Computed values

* Ni2AuSn2Sb2 in R-3m, #166: GGA-PBEsol enthalpy of formation -0.22 eV/atom